First-principles data

rhombohedral KScO2(10-14) slab (R-3m); band alignment in G0W0 (on r²SCAN's bands); E_vac − E_VBM (G0W0, lowest-energy surface) 5.59 eV; EA (G0W0, most stable surface) -0.72 eV